{"formula": "rhombohedral AlBiFe₂O₆", "sg": "R3, #146", "xc": "MACE-MPA-0 (machine-learned potential)", "cell volume per atom [Å3/atom]": 11.5}
{"formula": "Sn2GeSi7", "sg": "R3m", "case": "+3% biaxial strain in the (0001) plane", "xc": "PET-OMAD-S (machine-learned potential)", "E_strain [meV atom⁻¹]": 18.05, "average in-plane normal stress (+ tensile, − compressive) [GPa]": 4.012}
{"formula": "orthorhombic CrF₆KMn", "sg": "Imma, #74", "xc": "PBE+U", "magnetic moment [Bohr magnetons per atom]": 0.89}
{"formula": "monoclinic AuB₈Fe", "sg": "C2/m, #12", "xc": "GGA-PBE", "remark": "doubtful", "cell volume per atom [Å3/atom]": 8.4}
{"formula": "NiAs-type BiNi", "case": "-2% uniaxial strain along [0001]", "xc": "PET-OMAD-S (machine-learned potential)", "lowest optical-branch frequency at the BZ center (negative for an imaginary mode) [1/cm]": 95.55}
{"formula": "trigonal Bi₃GeInTe₇", "sg": "P3m1, #156", "xc": "HSE06@PBE", "computed band gap E_g [eV]": 0.46}
{"formula": "tetragonal B₄Ir₂Mn₂Tb", "sg": "P4₂, #77", "xc": "GGA-PBE", "cell volume per atom [Å3/atom]": 11.7}
{"formula": "trigonal CoMnNi₂", "sg": "P3m1, #156", "xc": "MEAM (force field)", "lowest optical-branch frequency at the BZ center (negative for an imaginary mode) [1/cm]": 101.9}
{"formula": "Hg5SeTe4", "sg": "Imm2", "xc": "Stillinger-Weber (force field)", "polycrystalline shear modulus in the Voigt-Reuss-Hill approximation [GPa]": 14.96, "isotropic Young's modulus in the Voigt–Reuss–Hill (VRH) scheme [GPa]": 40.29, "ν_VRH": 0.347, "longitudinal sound velocity v_l (polycrystalline) [km s⁻¹]": 2.799, "polycrystalline shear wave velocity [km s⁻¹]": 1.356, "Debye characteristic temperature from elastic data [K]": 142.2}
{"formula": "SSeSn", "case": "2D sheet, +6% biaxial strain in its plane", "xc": "HSE06@PBE", "computed band gap E_g [eV]": 1.83}
{"formula": "PbGeMo2Te6", "sg": "R3", "xc": "rev-vdW-DF2", "electronic density of states near the Fermi level (within about 0.2 eV) [states/eV per atom]": 0.473, "spin polarization near E_F [%]": 81.30, "maximum local spin moment [Bohr magnetons]": 1.872}
{"formula": "cubic Bi₂CaO₄", "sg": "Fd3̄m, #227", "xc": "CHGNet 0.3.0 (machine-learned potential)", "energy relative to the R3m phase [meV atom⁻¹]": 15.82}
{"formula": "rhombohedral Al4C3", "sg": "R-3m", "xc": "PW91", "conduction-band effective mass [m_e]": 0.35}
{"formula": "wurtzite CdSe", "case": "-1.6% biaxial strain in the (11-20) plane", "xc": "PBE+D3(BJ)", "lowest optical-branch frequency at the BZ center (negative for an imaginary mode) [1/cm]": 27.23}
{"formula": "rhombohedral CoOPdS", "sg": "R3m, #160", "case": "+1% biaxial strain in the (11-20) plane", "xc": "GGA-PBE", "remark": "doubtful", "electronic density of states near the Fermi level (within about 0.2 eV) [states/eV per atom]": 0.419}
{"formula": "Mg4Ta2S9", "sg": "P-3c1", "xc": "TPSS", "formation energy per atom [eV/atom]": -1.18}